Computed values

r²SCAN gives Y4GaAlO in Cmcm an electrons per atom (filled shells, Y 4d) of 1.8, a band centre from the Fermi level (filled shells, Y 4d) of -2.16 eV, an electrons per atom (filled shells, Ga 4s) of 1.2, a band centre from the Fermi level (filled shells, Ga 4s) of -6.15 eV, an electrons per atom (filled shells, Ga 4p) of 2.7 and a band centre from the Fermi level (filled shells, Ga 4p) of -1.48 eV. r²SCAN predicts that cubic perovskite PrAlO3 has an energy of formation of -3.5 eV per atom. r2SCAN+rVV10 gives KV5Te8 in C2/m a mean Bader charge (K) of 0.82 e, a mean Bader charge (V) of 1.15 e and a mean Bader charge (Te) of -0.82 e. r²SCAN gives orthorhombic Y6PtSe4 in Cmcm a mean Bader charge (Y) of 1.59 e, a mean Bader charge (Pt) of -3.04 e and a mean Bader charge (Se) of -1.63 e.